## TaNb2In [P4/mmm]
r²SCAN results
5d-projected electron count per Ta site in the occupied bands: 3.9
E<sub>F</sub>-referenced center of mass of the occupied Ta 5d partial DOS: -1.72 eV
4d-projected electron count per Nb site in the occupied bands: 4.3
E<sub>F</sub>-referenced center of mass of the occupied Nb 4d partial DOS: -1.90 eV
5s-projected electron count per In site in the occupied bands: 1.0
E<sub>F</sub>-referenced center of mass of the occupied In 5s partial DOS: -6.64 eV

## AsIn<sub>2</sub>Rh<sub>5</sub> [Pbam, no. 55]
r²SCAN results
V/N: 15.3 Å3/atom